First-principles data

The (11-20) surface of Cr2SbTe [P-6m2] (6.0 Å film) was studied in HSE06, where its calculated bandgap equals 0.00 eV.

Hf₃Zr₃C₂N₄ [Amm2, no. 38] was studied in PET-MAD-S 1.6 (machine-learned potential), where its formation energy from the elements equals -1.72 eV atom⁻¹.